trigonal PbB12H12 [P31c] by DFT-r2SCAN => EFG tensor eigenvalue Vzz for Pb -6.15 ×10²¹ V/m², Pb-site field-gradient asymmetry parameter 0.00
hexagonal ZrTiAsP [P63mc] by DFT-r2SCAN => EFG tensor eigenvalue Vzz for Zr -2.39 ×10²¹ V/m², Zr-site field-gradient asymmetry parameter 0.00, Zr quadrupolar coupling magnitude 10.2 MHz, highest-frequency Zr NQR line 3.06 MHz, EFG tensor eigenvalue Vzz for Ti -1.76 ×10²¹ V/m², Ti-site field-gradient asymmetry parameter 0.00
tetragonal Mo-Fe-Ir compound MoFeIr2 [I4/mmm] by DFT-r2SCAN => volume 14.0 Å3/atom
Co2Mn3Fe(PO4)6 [P1] by r²SCAN+U => E above hull 26 meV/atom, theoretical density 3.58 g/cm³
Sr9Cu2Zn4O14 [C2/m] by DFT-r2SCAN => mean Bader basin volume V_Bader of Sr 16.8 Å^3, mean Bader basin volume V_Bader of Cu 18.8 Å^3, mean Bader basin volume V_Bader of Zn 11.0 Å^3, mean Bader basin volume V_Bader of O 15.3 Å^3
tetragonal Fe-Rh compound FeRh2 [I41/amd] by DFT-r2SCAN => Fe-3d N(EF) per eV per Fe atom 0.49, Rh-4d N(EF) per eV per Rh atom 0.88
SrNi2In5 [Immm] by DFT-r2SCAN => number of electrons in occupied 3d states per Ni atom 9.0, EF-referenced center of mass of the occupied Ni 3d partial DOS -1.68 eV, number of electrons in occupied 5s states per In atom 1.2, EF-referenced center of mass of the occupied In 5s partial DOS -5.64 eV, number of electrons in occupied 5p states per In atom 2.3, EF-referenced center of mass of the occupied In 5p partial DOS -3.13 eV
monoclinic Ge3MoF9 [Cc] by r²SCAN+U => spontaneous magnetization 0.16 T
monoclinic K4Na2Si6O15 [C2/c] by r²SCAN with spin–orbit coupling => valence-band spin splitting 0.00 meV, valence-band spin-splitting coefficient α 0.00 eV Å, conduction band spin-splitting energy 0.00 meV, conduction-band spin-splitting constant α 0.00 eV Å
rhombohedral B6Sb [R-3m] by DFT-r2SCAN => electron effective mass for density of states calculations 0.23 m_0, effective density of states in the conduction band at 300 K 2.8e+18 cm^-3, E_CB2 − E_CB1 1.12 eV, hole effective mass mp* 0.56 m_0, density-of-states mass md* for holes 2.4 m_0, valence band effective density of states Nv at 300 K 9.4e+19 cm^-3
cubic Ba4SrSn3O12 (barium strontium tin oxide) [Im-3m] by DFT-r2SCAN (remark: metallic, and in good metals electrons carry most of the heat) => K/μ 2.08, longitudinal sound velocity 5.49 km/s, sound velocity vT (shear mode) 2.97 km/s, mean acoustic wave velocity 3.32 km/s, Debye characteristic temperature 395 K, κ_min 1.0 W/m-K
PdPt3Cu2 [P-3m1] by DFT-r2SCAN => CIELAB lightness L* 86, a* coordinate in CIELAB color space 1, CIELAB yellow-blue coordinate b* 4, C* (CIELAB color) 4